[r2SCAN] V_O–H complex near the a-SiO2/β-Ga2O3(-201) interface, 1.0 Å inside β-phase Ga2O3 from interface #1 (remark: one site in one model; the passivant doesn't stay bonded at the defect; its depth differs with its charge; this method missed its lab check): relaxed O-H bond length, charge +3 = 0.989 Å, O-H stretch harmonic vibrational frequency in the +3 charge state = 3240 cm⁻¹, anharmonic ν̃(O–H) stretch, charge state +3 = 2895 cm⁻¹, harmonic O–²H stretching frequency, charge state +3 = 2359 cm⁻¹, anharmonic O-D LVM wavenumber, q = +3 = 2180 cm⁻¹
[r2SCAN] O dangling bond (backed by one Si) with added H near the interface of SiO2 on Si(111) (model 2), 0.7 angstroms inside the SiO2 (amorphous) from interface 2 (remark: one site in one model; this method missed its lab check): relaxed O-H bond length, charge 0 = 0.966 Å, O-H stretch harmonic vibrational frequency in the 0 charge state = 3724 cm⁻¹, anharmonic ν̃(O–H) stretch, charge state 0 = 3526 cm⁻¹, harmonic O–²H stretching frequency, charge state 0 = 2711 cm⁻¹, anharmonic O-D LVM wavenumber, q = 0 = 2606 cm⁻¹
[r2SCAN] O vacancy decorated with 2 H atoms in the interfacial region of orthorhombic HfO2(100) on amorphous SiO2, in orthorhombic HfO2, 0.3 Å from interface 1 (remark: one site in one model; this method missed its lab check): relaxed O-H bond length, charge +2 = 0.980 Å, O-H stretch harmonic vibrational frequency in the +2 charge state = 3384 cm⁻¹, anharmonic ν̃(O–H) stretch, charge state +2 = 3083 cm⁻¹, harmonic O–²H stretching frequency, charge state +2 = 2463 cm⁻¹, anharmonic O-D LVM wavenumber, q = +2 = 2305 cm⁻¹
[r2SCAN] defect complex of N_O and H near the interface of amorphous Al2O3 on amorphous InGa3Zn2O8, 2.5 angstroms inside the InGa3Zn2O8 (amorphous) from interface 1 (remark: one site in one model; the passivant doesn't stay bonded at the defect; this method missed its lab check): relaxed O-H bond length, charge +6 = 0.983 Å, O-H stretch harmonic vibrational frequency in the +6 charge state = 3310 cm⁻¹, anharmonic ν̃(O–H) stretch, charge state +6 = 3006 cm⁻¹, harmonic O–²H stretching frequency, charge state +6 = 2409 cm⁻¹, anharmonic O-D LVM wavenumber, q = +6 = 2249 cm⁻¹